Simulation summary

At the optB86b-vdW on r²SCAN geometries level, a Ta dopant on an Al site in CuAl2 (space group I4/mcm) (chemical potentials bounded by the elemental phases or spontaneous vacancy formation, competing compounds not considered) (remark: not checked against measurements) shows a defect formation energy of dissolved Ta, Cu-rich chemical potentials, bulk Ta reference of 0.31 eV and a defect formation energy of dissolved Ta, Al-rich chemical potentials, bulk Ta reference of 0.55 eV. According to PBE0-D3(BJ) on r²SCAN+rVV10 geometries, one CO2 molecule in a-Si4O5N2 (most stable site in a single supercell, center 2.87 Å from the nearest unperturbed host atom, shortest guest–host distance d(C–O) = 2.86 Å) (remark: not checked against measurements; a learned potential made the glass; for the intact gas, which may also react with the glass) has a dissolution energy (referenced to the free gas, negative if favorable) of -0.45 eV. At the r²SCAN+rVV10 on r²SCAN geometries level, an extra Al atom in OSG (SiCOH) with a CH3:Si ratio of 1:3 (in the 0 charge state, mean over the most stable site of each cell) (remark: not checked against measurements; the glass is a bond-switching model) shows an E_sol (ref. bulk Al) of 2.03 eV and a formation energy with μ_Al set to the energy of an isolated Al atom of -1.71 eV. According to PBEsol on r²SCAN geometries, a Ni dopant on a Ti site in TiC (space group Fm-3m) (chemical potentials bounded by the elemental phases or spontaneous vacancy formation, competing compounds not considered) (remark: not checked against measurements) has a defect formation energy of dissolved Ni, Ti-rich chemical potentials, bulk Ni reference of 3.61 eV and a defect formation energy of dissolved Ni, C-rich chemical potentials, bulk Ni reference of 2.95 eV. According to r²SCAN+rVV10 on rescaled r²SCAN geometries, F bound to the Al vacancy in AuAl2 (space group Fm-3m) (F with 1 neighboring Al, incl. vacancy formation, μ_F from HF with H2 released, μ_Al from pure Al) (remark: not checked against measurements) has a dissolution energy neglecting zero-point vibrations of 1.95 eV. At the r2SCAN meta-GGA level, a W dopant on a Mo site in Mo2C (space group Pbcn) (chemical potentials bounded by the elemental phases or spontaneous vacancy formation, competing compounds not considered) (remark: not checked against measurements) shows a defect formation energy of dissolved W, Mo-rich chemical potentials, bulk W reference of 0.14 eV and a defect formation energy of dissolved W, C-rich chemical potentials, bulk W reference of -0.11 eV. According to RPBE on r²SCAN geometries, a Mg dopant on a Si site in NiSi (space group Pnma) (remark: not checked against measurements) has a heat of solution of magnesium (references: bulk Mg and bulk Si) of 0.50 eV. According to r2SCAN meta-GGA, Ag on Ti's site in Ti2N (space group P42/mnm) (remark: not checked against measurements) has a heat of solution of silver (references: bulk Ag and bulk Ti) of 4.25 eV. According to DD-PBE0 on r²SCAN geometries, an interstitial Ru atom in organosilicate glass (SiCOH) with a single methyl group per Si (in the 0 charge state, mean over the most stable site of each cell) (remark: not checked against measurements; the glass is a bond-switching model) has a formation energy with μ_Ru set to the energy of an isolated Ru atom of -0.47 eV. At the r²SCAN+rVV10 level, one triplet O2 molecule in a-C:H (36 at.% H, C96H54) (most stable site in a single supercell, center 2.58 Å from the nearest unperturbed host atom, shortest guest–host distance d(O–H) = 2.51 Å) (remark: not checked against measurements; the glass is a bond-switching model; the search can miss sites where the gas takes an electron or reacts) shows a dissolution energy (referenced to the free gas, negative if favorable) of -0.38 eV and an E_sol(with ZPE) − E_sol(without ZPE) of 0.01 eV. At the RPBE on r²SCAN geometries level, a W dopant on a vanadium site in V2N (space group P-31m) (remark: not checked against measurements) shows a heat of solution of tungsten (references: bulk W and bulk V) of 1.26 eV. At the optB86b-vdW on r²SCAN geometries level, interstitial Ni in TiN (space group Fm-3m) (remark: not checked against measurements) shows a dissolution energy of Ni, referenced to bulk Ni of 6.04 eV. At the r²SCAN+rVV10 on r²SCAN geometries level, an interstitial indium impurity in amorphous hydrogenated silicon-rich nitride (SiN:H, 13% H) (in the 0 charge state, mean over the most stable site of each cell) (remark: not checked against measurements; the glass is a bond-switching model; charge or spin leaves the guest in some cells) shows an E_sol (ref. bulk In) of 1.46 eV and a formation energy with μ_In set to the energy of an isolated In atom of -1.19 eV. According to r²SCAN+rVV10 on rescaled r²SCAN geometries, F in an interstitial position in Ta (space group Im-3m) (lowest-energy site, F coordinated by 6 Ta, relative to gas-phase F2) (remark: not checked against measurements) has a dissolution energy neglecting zero-point vibrations of -1.94 eV and an energy of dissolution (r2SCAN ZPVE included) of -1.92 eV. According to r2SCAN meta-GGA, an extra sodium atom in CH2-bridged organosilicate glass (SiCOH) with a CH2 bridge fraction of 0.25 (total charge +1, E_F halfway between the band edges, sample mean over cells with the metal at each cell's lowest-energy site) (remark: not checked against measurements; the glass is a bond-switching model) has an E_sol (ref. bulk Na) of -1.15 eV and a formation energy with μ_Na set to the energy of an isolated Na atom of -2.23 eV. According to HSE06 on r²SCAN geometries, amorphous WO3 with one added Cu atom (total charge +2, E_F halfway between the band edges, sample mean over cells with the metal at each cell's lowest-energy site) (remark: not checked against measurements; a learned potential made the glass; the glass settled further in some cells) has a formation energy with μ_Cu set to the energy of an isolated Cu atom of -6.19 eV. At the rev-vdW-DF2 on r²SCAN+rVV10 geometries level, one H2O molecule in amorphous SiO2 (at one cell's lowest site, centred 2.75 Å from the nearest atom of the undisturbed glass, closest contact H to O 1.89 Å) (remark: not checked against measurements; a learned potential made the glass) shows a dissolution energy (referenced to the free gas, negative if favorable) of -0.39 eV. At the PBEsol on r²SCAN geometries level, Mn on Ru's site in RuAl (space group Pm-3m) (rich limits set by the pure elements or spontaneous vacancies, ignoring other compounds) (remark: not checked against measurements) shows a defect formation energy of dissolved Mn, Ru-rich chemical potentials, bulk Mn reference of 0.50 eV and a defect formation energy of dissolved Mn, Al-rich chemical potentials, bulk Mn reference of -0.75 eV. According to r²SCAN+rVV10 on rescaled r²SCAN geometries, O in an interstitial position in TiAl (space group P4/mmm) (lowest-energy site, O coordinated by 1 Al and 4 Ti, relative to gas-phase O2) (remark: not checked against measurements; run without spin, though r2SCAN would give the crystal moments) has a dissolution energy neglecting zero-point vibrations of -3.78 eV and an energy of dissolution (r2SCAN ZPVE included) of -3.74 eV. At the RPBE on rescaled r²SCAN geometries level, Ar trapped at a vacancy of Ni in NiAl (space group Pm-3m) (Ar next to 8 Al and 6 Ni, including the vacancy's formation, Ar taken from Ar gas, removed Ni referred to the pure element) (remark: not checked against measurements) shows a dissolution energy neglecting zero-point vibrations of 8.20 eV and an energy of dissolution (r2SCAN ZPVE included) of 8.24 eV. At the PBEsol on rescaled r²SCAN geometries level, B bound to the Si vacancy in TiSi (space group Pnma) (B coordinated by 2 Si and 7 Ti, vacancy formation energy included, B from B2H6 releasing H2, removed Si referenced to elemental Si) (remark: not checked against measurements) shows a dissolution energy neglecting zero-point vibrations of 0.71 eV and an energy of dissolution (r2SCAN ZPVE included) of 0.35 eV. According to r²SCAN+rVV10 on r²SCAN geometries, an extra Al in BPSG doped at 3 B and 2 P per 14 Si (total charge +1, E_F halfway between the band edges, sample mean over cells with the metal at each cell's lowest-energy site) (remark: not checked against measurements; the glass is a bond-switching model) has an E_sol (ref. bulk Al) of -1.99 eV and a formation energy with μ_Al set to the energy of an isolated Al atom of -5.73 eV. According to HSE06 on r²SCAN geometries, one excess Cu atom in methyl-terminated silicate glass (SiCOH) having 2 methyl groups per 3 Si atoms (total charge -1, E_F halfway between the band edges, sample mean over cells with the metal at each cell's lowest-energy site) (remark: not checked against measurements; the glass is a bond-switching model) has a formation energy with μ_Cu set to the energy of an isolated Cu atom of 1.13 eV. At the r2SCAN meta-GGA level, N in an interstitial position in RhSi (space group Pnma) (lowest-energy site, N coordinated by 3 Si and 1 Rh, N from NH3 with H2 as by-product) (remark: not checked against measurements) shows a dissolution energy neglecting zero-point vibrations of 3.05 eV and a ZPE-corrected solution energy of 2.65 eV. According to optB86b-vdW on r²SCAN geometries, Ru on N's site in Ta2N (space group P-31m) (the lowest of the inequivalent sites) (remark: not checked against measurements) has a solution energy of Ru relative to bulk Ru and N2 of 7.43 eV. At the DD-PBE0 on r²SCAN geometries level, amorphous Si3N4 with one added Co atom (total charge -1, E_F halfway between the band edges, sample mean over cells with the metal at each cell's lowest-energy site) (remark: not checked against measurements; a learned potential made the glass; the guest binds to a flaw of the glass in some cells; this method may prefer other sites) shows a formation energy with μ_Co set to the energy of an isolated Co atom of -1.96 eV. According to PBEsol on r²SCAN geometries, a Mn dopant on a Sc site in Al3Sc (space group Pm-3m) (chemical potentials bounded by the elemental phases or spontaneous vacancy formation, competing compounds not considered) (remark: not checked against measurements) has a defect formation energy of dissolved Mn, Al-rich chemical potentials, bulk Mn reference of 0.27 eV and a defect formation energy of dissolved Mn, Sc-rich chemical potentials, bulk Mn reference of 2.16 eV. At the PBEsol on r²SCAN geometries level, a Ni dopant on a B site in ZrB2 (space group P6/mmm) (chemical potentials bounded by the elemental phases or spontaneous vacancy formation, competing compounds not considered) (remark: not checked against measurements; may not be converged with the cell's size) shows a defect formation energy of dissolved Ni, Zr-rich chemical potentials, bulk Ni reference of 0.43 eV and a defect formation energy of dissolved Ni, B-rich chemical potentials, bulk Ni reference of 2.05 eV. At the rev-vdW-DF2 on r²SCAN+rVV10 geometries level, one HF molecule in PSG with a 1:8 P:Si atomic ratio (modeled as Si32P4O74) (most stable site in a single supercell, center 2.23 Å from the nearest unperturbed host atom, shortest guest–host distance d(H–O) = 1.48 Å) (remark: not checked against measurements; the glass is a bond-switching model) shows a dissolution energy (referenced to the free gas, negative if favorable) of -0.55 eV. At the PBEsol on r²SCAN geometries level, amorphous InGaZnO4 with one added K atom (total charge +1, E_F halfway between the band edges, sample mean over cells with the metal at each cell's lowest-energy site) (remark: not checked against measurements; a learned potential made the glass) shows an E_sol (ref. bulk K) of -2.63 eV and a formation energy with μ_K set to the energy of an isolated K atom of -3.56 eV. At the PBE0-D3(BJ) on r²SCAN+rVV10 geometries level, one CH4 molecule in amorphous silicon oxycarbide with 9% C and no H (modelled as Si42C10O64) (at one cell's lowest site, centred 3.49 Å from the nearest atom of the undisturbed glass, closest contact H to O 2.76 Å) (remark: not checked against measurements; the glass is a bond-switching model) shows a dissolution energy (referenced to the free gas, negative if favorable) of -0.39 eV. At the RPBE on r²SCAN geometries level, a Mo dopant on a Ti site in Ti2AlN (space group P63/mmc) (remark: not checked against measurements) shows a heat of solution of molybdenum (references: bulk Mo and bulk Ti) of 1.52 eV.